formula & symmetry & system & theory & remark & result \\
\hline
amorphous HfO2 with 6.7 OH per nm² & - & O atom (bonded to C and Si; O-C 1.41 Å, O-Si 1.68 Å) of intact adsorbed Si(OEt)4, coverage 0.84 per nm² & HSE06 ΔSCF on r2SCAN+rVV10 geometries & not checked against measurements; one small patch, and a learned potential made the glass; a bond of the surface opens & core-level O 1s binding-energy shift (relative to O bonded to C and Si in gaseous Si(OEt)4) -1.09 eV \\
interstitial hydrogen near the interface between amorphous Al$_{2}$O$_{3}$ and the underlying amorphous In$_{3}$GaZn$_{2}$O$_{8}$ & - & 2.1 Å deep in the amorphous In$_{3}$GaZn$_{2}$O$_{8}$ measured from interface #1, number of bonds: 1 to O for charge +1 e, 1 to In and 1 to Zn for charge -1 e & r2SCAN meta-GGA & one site in one model; one charge is only metastable; includes a wider rearrangement of the stack; the same calculation in HSE06 missed its lab check & transition level above valence band of amorphous In3GaZn2O8 (+1/-1) 2.44 eV \\
F + Mn system (two neutral atoms in free space) & - & lowest state found, φ defined by V(r) = (Z_1Z_2e²/4πε_0r)φ(r) & scalar-relativistic r2SCAN & not checked against measurements & screening function (0.9 Å apart) 0.0135; screening function (1 Å apart) 0.00904; screening function (1.1 Å apart) 0.00546; screening function (1.2 Å apart) 0.00272; screening function (1.3 Å apart) 0.000762; screening function (1.4 Å apart) -0.000557 \\
P in-diffusion at Al-terminated Al$_{3}$Ta(110) & - & 1.4 P atoms/nm², from its most stable site on the surface to that 2.15 to 5 Å deep & BEEF-vdW on rescaled rev-vdW-DF2 geometries & not checked against measurements; the saddle leads to a state with a displaced host atom & overall barrier (without zero-point energy) 4.84 eV \\
Tc + Sn system (two neutral atoms in free space) & - & lowest state found, head-on (180° c.m. scattering), c.m. energies & scalar-relativistic ωB97M-V & not checked against measurements & distance of closest approach (at 1 eV) 2.004 Å; distance of closest approach (at 3 eV) 1.908 Å; distance of closest approach (at 10 eV) 1.728 Å; distance of closest approach (at 30 eV) 1.501 Å; distance of closest approach (at 100 eV) 1.210 Å; distance of closest approach (at 300 eV) 0.947 Å \\
amorphous In-Ga-Zn-O (In:Ga:Zn = 2:1:2) & - & O atom (neighbours In at 2.07 Å (which has 5 O), In at 2.07 Å (4 O), In at 2.09 Å (6 O); 3.92 Å from the defect) at an O vacancy holding one H (charge 0; as H on metal; the missing O was bonded to 1 In, 1 Ga and 1 Zn; nearest metals Ga at 1.8 Å, Zn at 1.9 Å, In at 2.7 Å, Zn at 3.0 Å and Zn at 3.3 Å) & LAK on r2SCAN geometries & not checked against measurements; a learned potential made the glass; it may ionize in a larger cell; this form is never the stable one in HSE06 & isotropic ¹⁷O hyperfine coupling -56.8 MHz; principal ¹⁷O hyperfine value (smallest in size) -47.4 MHz; principal ¹⁷O hyperfine value (middle in size) -47.6 MHz; principal ¹⁷O hyperfine value (largest in size) -75.3 MHz \\
gaseous InHF2 & - & - & PBE0-D3(BJ) & - & dipole moment 3.57 D; HOMO energy -9.99 eV; calculated HOMO-LUMO gap 8.09 eV; zero-point energy 24.5 kJ/mol; standard entropy at 298 K 292 J/(mol K); harmonic wavenumber of the strongest infrared band 399 cm-1 \\
Al3Y & P63/mmc & - & r2SCAN + defect scattering theory & not checked against measurements; this defect holds the excess only below a site fraction of about 9e-10 at 400 °C & residual resistivity per at.% of excess Y (dilute limit, with Al vacancy as the compensating defect) 153 μΩ cm \\
Hf$_{0.5}$Zr$_{0.5}$O$_{2}$ in the tetragonal P42/nmc structure with Ba replacing 3.12% of the cations, charge-balanced by vacancies on 1.56% of the O sites & - & epitaxially strained to the (001) plane of the polar phase at 0% biaxial strain, in its own lowest-energy orientation, single Zr$_{16}$Hf$_{15}$BaO$_{63}$ SQS & r2SCAN+rVV10 & the tetragonal cell is distorted, and is tetragonal only on average & density 8.052 g/cm³; effective polar phonon frequency 240 cm-1 \\
gaseous SnMe3(NCO) & - & name: (isocyanato)trimethyltin & B2GP-PLYP-D3(BJ)//ωB97X-D3(BJ) & not checked against measurements & vertical ionization energy 9.96 eV; adiabatic ionization energy 9.12 eV; adiabatic electron affinity 0.12 eV; anion vertical detachment energy 1.99 eV \\
gaseous ZrCl3(NHiPr) & - & - & PBE0-D3(BJ) & - & dipole moment 3.53 D; HOMO energy -7.76 eV; calculated HOMO-LUMO gap 5.73 eV; zero-point energy 297.8 kJ/mol; standard entropy at 298 K 468 J/(mol K); harmonic wavenumber of the strongest infrared band 404 cm-1 \\
clean p(2×2)-reconstructed Si$_{0.5}$Ge$_{0.5}$(100) surface with asymmetric dimers & - & (tert-butyl)phosphine adsorbed, A = 1.22 nm² per cell & optB88-vdW//r2SCAN+rVV10 & not checked against measurements; one random arrangement of the alloy & molecular adsorption energy (negative if bound) -1.61 eV \\
niobium nitride (NbN) & Fm$\bar{3}$m & under (001)[110] shear, all other stress components relaxed & r2SCAN meta-GGA & in r2SCAN the structure is unstable, or nearly so, even before it's strained & strain normal to the plane (at 17.5% shear strain) 0.3 %; strain normal to the plane (at 21% shear strain) 0.3 %; strain normal to the plane (at 24.5% shear strain) 0.4 %; strain normal to the plane (at 28% shear strain) 0.4 %; strain normal to the plane (at 31.5% shear strain) 0.5 %; strain normal to the plane (at 35% shear strain) 0.9 % \\
clean (100)-oriented TiN surface & - & tricarbonyl(1,3-cyclohexadiene)ruthenium adsorbed on a full inhibitor layer of butylphosphonic acid (bound by BuPO3H2 → PC4H10O3* + ½ H2; 5.6 per nm²), A = 1.78 nm² per cell & optB88-vdW//r2SCAN+rVV10 & not checked against measurements; its electronic state is in doubt & molecular adsorption energy (negative if bound) -0.49 eV \\
loss of one O atom from adsorbed O$_{3}$ to the Rh(111) surface, leaving O$_{2}$* and O*, at an oxygen precoverage of 6.0 atoms per nm² & - & in-plane cell area 1.01 nm² & rev-vdW-DF2 & not checked against measurements; an adsorbed state may be short-lived; it may split as it lands & reaction energy (each species adsorbed separately) -2.07 eV \\
reaction MoSCl(g) → MoS(g) + Cl(g) & - & - & ωB97M-V//ωB97X-D3(BJ) & not checked against measurements & bond dissociation energy at 0 K 4.45 eV \\
gaseous GaCl3(PMe3) & - & name: trichloro(trimethylphosphine)gallium & ωB97M-V//ωB97X-D3(BJ) & - & Cl 3p share of the orbital emptied by vertical ionization 49 %; P 3p share of the orbital emptied by vertical ionization 31 %; C 2p share of the orbital emptied by vertical ionization 6 %; H 1s share of the orbital emptied by vertical ionization 5 %; P 3s share of the orbital emptied by vertical ionization 5 %; root-mean-square radius of the orbital emptied by vertical ionization 2.4 Å \\
gas-phase dissociative ionization e⁻ + Zr(OMe)4(CO) → Zr(OMe)3(CO) + OCH3⁺ (rearranged) + 2 e⁻ & - & - & r2SCAN-D4//ωB97X-D3(BJ) & not checked against measurements & thermochemical threshold energy at 0 K 11.38 eV \\
clean GaN(11$\bar{2}$0) surface & - & reaction GeH4(g) → GeH3* + H* (dissociative adsorption; GeH3 goes to the Ga atom and H to the N atom) at two bonded surface atoms (bare Ga and bare N), in-plane supercell area of 1.14 nm² & rev-vdW-DF2//r2SCAN+rVV10 & not checked against measurements & adsorption energy before reaction (negative if bound) -0.44 eV; reaction energy (from the separated reactants to the product) -1.56 eV \\
methylated amorphous SiO$_{2}$ with 2.8 × 10¹⁴ Si-CH$_{3}$/cm² and 1.4 × 10¹⁴ OH/cm² (SiOCH model) & - & trihydrido(trimethylamine)aluminium adsorbed, A = 1.45 nm² per cell & ωB97M-V//r2SCAN+rVV10 & not checked against measurements; one patch of a glass that a learned potential made; the slab may have a lower form & molecular adsorption energy (negative if bound) -0.80 eV \\
tetragonal (P42/nmc) ZrO2 with Lu on 3.12% of the cation sites and Ta on 3.12% of the cation sites & - & stress-free, one quasi-random Zr30LuTaO64 cell & DFT (PBEsol) & the same calculation in r2SCAN+rVV10 missed its lab check & energy relative to the polar Pca21 phase 26.3 meV per formula unit \\
Σ27 (552)[1-10] symmetric tilt grain boundary in bcc Fe & - & - & r2SCAN meta-GGA & not checked against measurements; r2SCAN probably overstates its magnetism & work of separation 3.91 J/m² \\
Si$_{3}$H$_{8}$(ads) → SiH$_{3}$SiH$_{2}$(ads) + SiH$_{3}$(ads) on CoSi$_{2}$(111) with Si termination & - & - & harmonic transition-state theory on rev-vdW-DF2 & this method missed its lab check on barriers; a bond is so stretched that an adsorbate may be little more than its pieces & log10 of the backward rate constant in s⁻¹ (300 °C, per site at unit coverages) -9.2 \\
wurtzite AlN with Ga on 83.3% of the cation sites & - & stress-free, one quasi-random Ga40Al8N48 cell & HSE06 on r2SCAN+rVV10 geometries & this method missed its lab check & calculated band gap (counting any defect levels) 3.63 eV \\
fivefold-coordinated site on ScF$_{3}$(100) & - & reaction Sc* + F* + SiBr4(g) → ScBr* + SiFBr3(g) at a top Sc atom (originally bonded to 5 F), surface area of 1.62 nm² per cell & ωB97M-V//r2SCAN+rVV10 & not checked against measurements & reaction energy of the ligand's uptake -0.62 eV \\
Cu2O(100) with 5.6 bridging OH per nm² (a model of copper's native oxide) & - & MoCl5 adsorbed on a full inhibitor layer of butylphosphonic acid (bound by BuPO3H2 + OH* → PC4H10O3* + H2O; 5.6 per nm²), less one molecule per cell,, 1.43 nm² cell & transition-state theory on optB88-vdW//r2SCAN+rVV10 & not checked against measurements; its electronic state is in doubt; the adsorbed precursor is ionized, so this holds only at about one per cell; the reference layer relaxed to a lower form; with estimated vibrations & Arrhenius activation energy of molecular desorption (400 °C) 1.12 eV; log10 of the rate constant of molecular desorption in s⁻¹ (250 °C) 5.5; log10 of the rate constant of molecular desorption in s⁻¹ (400 °C) 8.0; log10 of the rate constant of molecular desorption in s⁻¹ (550 °C) 9.5 \\
reaction GaFI$_{2}$(g) → GaFI(g) + I(g) & - & - & B2GP-PLYP-D3(BJ)//ωB97X-D3(BJ) & not checked against measurements & bond dissociation energy at 0 K 2.86 eV \\
AlN(10$\bar{1}$0) (clean surface) & - & O atom (bonded to H and O; donating an H bond to N) of intact adsorbed H2O2, at a coverage of 1.08/nm² & HSE06 ΔSCF on r2SCAN+rVV10 geometries & not checked against measurements; at best metastable, as a reacted form is lower; less sure, as electrons probably drifted into a level that the hole pulls down & core-level O 1s binding-energy shift (relative to O bonded to H and O in gaseous H2O2) -3.25 eV \\
step in which adsorbed Al(CH$_{3}$)$_{2}$ClF and adsorbed IrF$_{5}$ react to give adsorbed Ir(CH$_{3}$)F$_{5}$ and adsorbed Al(CH$_{3}$)ClF on Al/Ir-terminated IrAl(110) & - & - & harmonic transition-state theory on rev-vdW-DF2 & this method missed its lab check on barriers; only an estimate, as no saddle converged & log10 of the forward rate constant in s⁻¹ (200 °C, per site at unit coverages) -3.0; log10 of the forward rate constant in s⁻¹ (300 °C, per site at unit coverages) 0.1; log10 of the forward rate constant in s⁻¹ (400 °C, per site at unit coverages) 2.3; log10 of the backward rate constant in s⁻¹ (300 °C, per site at unit coverages) 3.9 \\
amorphous In-Ga-Zn oxide (In:Ga:Zn = 5:1:3) & - & O atom (bonded to 2 In, 1 Ga and 1 Zn; 3.53 Å from the defect) at an O vacancy (charge +2; the missing O was bonded to 4 In; nearest metals In at 2.1 Å, In at 2.4 Å, In at 2.5 Å, In at 2.6 Å and Zn at 3.7 Å) & r2SCAN meta-GGA & such values missed their lab check; a learned potential made the glass & quadrupole coupling C_Q of ¹⁷O 2.38 MHz; field-gradient asymmetry η 0.82 \\
bare Mo(110) slab & - & surface Mo atom (bonded to 10 Mo, and to C and O of the adsorbate; 0.1 Å above the adsorbate-free surface's top heavy atom) beside reacted CO2 (split into O (on Mo) and CO (on Mo)), at a coverage of 0.89/nm² & PBEsol ΔSCF on r2SCAN+rVV10 geometries & other products may be lower & core-level Mo 3d5/2 binding energy (from the Fermi level, calibrated to one measured line) 227.76 eV; core-level Mo 3d5/2 binding-energy shift (relative to the substrate's own line) -0.13 eV \\
disordered RuO$_{2}$ adlayer on Ru(0001) with surface OH coverage of 3.8 per nm² (model of native RuOx on Ru) & - & reaction BuSH → SBu* + H* (by S-H scission; BuSH = butanethiol), A = 1.57 nm² per cell & r2SCAN+rVV10 & not checked against measurements; one patch of a glass that a learned potential made & reaction energy (from the separated reactants to the adsorbed products) -1.66 eV \\